According to SevenNet-l3i5 (machine-learned potential), CdHgSTe (#156) (biaxially strained by -0.5% in the (0001) plane) (remark: without LO-TO splitting) has a highest Γ-point phonon frequency of 241 cm^-1. At the MACE-MPA-0 (machine-learned potential) level, PtPdTe2Se2 (#6) (uniaxial strain ε = +2.4% along [010]) shows a cell volume per atom of 23.6 A^3/atom. At the GGA-PBE level, Ag3Cu3Sn2 (Pmm2) (+1.5% shear strain between [010] and [001]) shows a near-Fermi-level density of states (DOS, window half-width ≈ 0.2 eV) of 0.286 states/eV per atom, an E_strained − E_unstrained of 0.312 meV atom⁻¹ and a shearing stress (τ) of 0.396 GPa. According to r2SCAN meta-GGA, AgVTe3O12 (#3) has a highest spin magnetic moment among all atomic sites of 0.000 μB. At the PBE+D3(BJ) level, ZrCl4 (P2/c) (-4.5% uniaxial strain along [010]) (remark: doubtful) shows a CBM effective mass of 3.24 m_0. According to r2SCAN+D3(BJ), ZrS3 (P21/m) (+2% biaxial strain in the (001) plane) has a cell volume per atom of 21.4 A^3/atom. At the rSCAN level, TiTaNbN3 (C2/c) (remark: doubtful: it includes the strain energy of another functional's geometry) shows a formation energy from the elements of -1.40 eV per atom. According to DFT-LDA, InSc2AlSe6 (#146) has a CBM effective mass of 0.53 m_0. According to GGA-PBE, CoTe (P63/mmc) has a cell volume per atom of 17.5 A^3/atom. According to GGA-PBEsol, TiPt3Si3Ge (#6) has a unit cell dimension a of 5.587 angstrom, a lattice constant b of 3.569 angstrom, a cell parameter along the c axis of 6.170 angstrom, a crystallographic density D_x of 10.66 g/cm^3, a mean nearest-neighbor separation of 2.447 angstrom and an interaxial angle β in the conventional cell of 90.49 deg. According to PET-MAD-S 1.6 (machine-learned potential), Cu2CdSiSe4 (#82) has a lowest zone-center optical phonon frequency (negative if imaginary) of 48.01 cm^-1. According to MACE-MPA-0 (machine-learned potential), Sn2ZrTiO6 (R3m) has a compression modulus of 97 GPa.